First-principles data

| formula | space group | system | theory | calculated energy gap [eV] |
|---|---|---|---|---|
| Nb2O9Pb3Zr | No. 123 | +2% biaxial strain in the (001) plane | DFT (r2SCAN) | 0.00 |
| B2 HfPd | - | - | optB88-vdW | 0.00 |
| As4SSb2Te8 | No. 12 | - | DFT (LDA) | 0.15 |
| NbW2Mo | C2/m | C2/m order with 67% unlike pairs | DFT (PBEsol) | 0.00 |